[DFT (r2SCAN)] LiIO2F2 in #63: hole effective mass along c = 0.80 m₀, mh* (∥ a) = 5.2 m₀, hole eff. mass (b direction) = 14 m₀
[hybrid DFT (HSE06)] BaPa(PO4)2 in #15: calculated direct band gap = 3.36 eV